r2SCAN+rVV10//rev-vdW-DF2 gives the reaction Ir(EtCp)(chd)* → Ir(EtCp)* + chd* on Ir(211) precovered with 7.7 NH per nm² (1.82 nm² cell, chd: 1,3-cyclohexadiene) (remark: the same calculation in rev-vdW-DF2 missed its lab check on clean surfaces' barriers; the barrier may be too high, as the path starts above the reactants' lowest state) an energy of the transition state relative to the gas-phase reactant of -1.47 eV. optB88-vdW//rev-vdW-DF2 predicts that the reaction WO2Cl2* → WOCl2* + O* on Si-terminated tetragonal WSi2(112) precovered with 4.8 CH3 per nm² (1.24 nm² cell) (remark: the same calculation in rev-vdW-DF2 missed its lab check on clean surfaces' barriers; the saddle has no imaginary mode on a rigid slab; the surface itself rearranges; the layer rearranges into a higher form than its reference, and a lower one may exist) has an energy of the transition state relative to the gas-phase reactant of -1.15 eV and an energy of the transition state less that on the clean surface, both relative to the gas of 0.80 eV. RPBE//rev-vdW-DF2 predicts that the reaction (CH3)3CNH2* → (CH3)3CNH* + H* on Mo(110) precovered with 10.7 NH per nm² (1.12 nm² cell) has an energy of the transition state relative to the gas-phase reactant of 1.80 eV and an energy of the transition state less that on the clean surface, both relative to the gas of 1.25 eV. RPBE//rev-vdW-DF2 predicts that the reaction Ti(N(CH3)2)2Cl2* → Ti(N(CH3)2)Cl2* + N(CH3)2* on Si-terminated C54-TiSi2(111) precovered with 8.8 Cl per nm² (1.36 nm² cell) (remark: the surface itself rearranges; counts from the reactant's rearranged layer; the top may be too high, as its layer is in a higher form than the reactant's; the search may have missed a lower arrangement of the layer; may include a further rebuilding of the surface; DFT didn't follow the whole path) has an energy of the transition state relative to the gas-phase reactant of 6.87 eV. RPBE//rev-vdW-DF2 predicts that the reaction Ru(EtCp)(dmpd)* → Ru(dmpd)* + (EtCp)* on Ru(10-15) precovered with 11.8 H per nm² (1.69 nm² cell, dmpd: 2,4-dimethylpentadienyl) (remark: the barrier may be far too high, as the path may not begin at the reactant's lowest pose; DFT didn't follow the whole path) has an energy of the transition state relative to the gas-phase reactant of 2.02 eV. RPBE//rev-vdW-DF2 gives the reaction Ni(CH2CHCH2)(Cp)* → Ni(CH2CHCH)(Cp)* + H* on Ni-terminated δ-Ni2Si(100) (axes b < a < c) precovered with 2.9 N(CH3)2 per nm² (1.05 nm² cell) (remark: the surface itself rearranges; the layer rearranges into a higher form than its reference, and a lower one may exist) an energy of the transition state relative to the gas-phase reactant of 2.23 eV. RPBE//rev-vdW-DF2 gives acac dissociation from adsorbed Al(acac)Cl2 to AlCl2* + acac* on Al-terminated NiAl(100) (acac: acetylacetonate) (remark: DFT didn't follow the whole path) an energy of the transition state relative to the gas-phase reactant of -0.99 eV. rev-vdW-DF2 predicts that the reaction Si3H8* → SiH3SiHSiH3* + H* on Si-terminated tetragonal MoSi2(112) precovered with 6.5 Br per nm² (1.24 nm² cell) (remark: this method missed its lab check on clean surfaces' barriers; the layer has a lower arrangement that the search missed; the surface itself rearranges; the layer rearranges into a higher form than its reference, and a lower one may exist) has an energy of the transition state relative to the gas-phase reactant of 0.81 eV and an energy of the transition state less that on the clean surface, both relative to the gas of 0.98 eV. RPBE//rev-vdW-DF2 predicts that the reaction Al(hfac)I2* → Al(hfac)I* + I* on Al/Cu-terminated θ-CuAl2(101) (hfac: hexafluoroacetylacetonate) has an energy of the transition state relative to the gas-phase reactant of 0.17 eV. rev-vdW-DF2 gives SiH2Cl2(ads) → SiHCl2(ads) + H(ads) on Si-terminated CoSi2(111), acac-precovered at 3.4 nm⁻² (1.49 nm² cell, acac: acetylacetonate) (remark: this method missed its lab check on clean surfaces' barriers; the layer has a lower arrangement that the search missed; the surface itself rearranges; counts from the reactant's rearranged layer; the top may be too high, as its layer is in a higher form than the reactant's) an energy of the transition state relative to the gas-phase reactant of 0.78 eV. rev-vdW-DF2 gives the reaction SiH3N(CH3)2* → N(CH3)2* + SiH3* on Co/Si-terminated CoSi(100) precovered with 0.6 iPr-dad per nm² (1.56 nm² cell, iPr-dad: 1,4-diisopropyl-1,4-diazabutadiene) (remark: this method missed its lab check on clean surfaces' barriers; only an estimate, as no saddle converged) an energy of the transition state relative to the gas-phase reactant of -0.87 eV. rev-vdW-DF2 gives the elementary step HCOOH* → CHOH* + O* on Rh(111) precovered with 1.3 cyclopentadienyl groups per nm² (1.57 nm² cell) (remark: this method missed its lab check on clean surfaces' barriers; any barrier to entering the layer is left out) an energy of the transition state relative to the gas-phase reactant of 0.24 eV.